r2SCAN gives Mg$_5$N$_8$Ta$_3$ (R-3m, no. 166) a ΔE$_f$ of -1.30 eV atom⁻¹.
r2SCAN predicts that Al$_2$Ir (Fm-3m, no. 225) has a B$_0$ of 153 GPa.
r2SCAN predicts that O$_3$ScSi (P4$_1$2$_1$2, no. 92) has a density ρ of 3.61 g/cm3, a formation energy with respect to competing phases of 123 meV atom⁻¹ and an atomisation energy per atom of 6.64 eV atom⁻¹.
r²SCAN+rVV10 predicts that InS$_5$TbZr (Pnma, no. 62) (spin-paired calculation) has a ΔE$_f$ of -1.58 eV atom⁻¹.